r²SCAN run on ZrFeBC [P4/nmm] finished: orbital-resolved DOS at E_F for Zr 4d (eV⁻¹ per Zr atom) = 0.22, orbital-resolved DOS at E_F for Fe 3d (eV⁻¹ per Fe atom) = 0.42, orbital-resolved DOS at E_F for B 2p (eV⁻¹ per B atom) = 0.12, orbital-resolved DOS at E_F for C 2p (eV⁻¹ per C atom) = 0.12
r²SCAN run on Li3CrV2Se6 [C2/m] finished: g(E_F) = 0.26 per eV per atom
r²SCAN run on La3Ni2Ga4 [C2/m] finished: optical absorption per unit volume of a small spherical particle in water between 400 and 700 nm = 18 μm²/μm³, optical absorption per unit volume of a small spherical particle in water between 700 and 1350 nm = 5.4 μm²/μm³
r²SCAN run on NiCu8Au2 [C2/m] finished: formation energy = 0.01 eV/atom
r²SCAN run on ThAu2Si2 [I4/mmm] finished: average Bader volume of Th = 22.1 Å3, average Bader volume of Au = 21.4 Å3, average Bader volume of Si = 15.5 Å3
r²SCAN run on Mn4BiSb3 [Pmm2] finished: net magnetic moment μ = 1.89 μ_B/atom
r²SCAN run on Ta2Ir2AlSb [I-42d] finished: hole effective mass in the ab plane = 0.52 m0, hole effective mass along the c axis = 1.6 m0
r²SCAN+rVV10 run on Ti5Te8 [C2/m] finished: avg. Bader charge (Ti) = 1.42 e, avg. Bader charge (Te) = -0.88 e
r²SCAN + SOC run on Li3CaVN3 [R-3] finished: spin splitting of the valence band = 0.00 meV, coefficient α of the SOC-induced valence-band spin splitting = 0.00 eV Å, CB spin splitting = 0.00 meV, SOC-induced spin-splitting parameter α (conduction band) = 0.00 eV Å
r²SCAN run on NiRh2Te4 [Fd-3m] finished: interband ε_2 at 3 eV = 13, interband ε_2 at 5 eV = 9.5
r²SCAN+rVV10 run on Ba4Ge2Bi5 [P2/m] finished: average imaginary part of the interband relative permittivity (800–2500 nm) = 23
r²SCAN run on K3PuSi2O7 [Cmcm] finished: electron effective mass m_e* along the a direction = 1.1 m0, electron mass parallel to the b-axis = 1.4 m0, electron effective mass along the c axis = 1.6 m0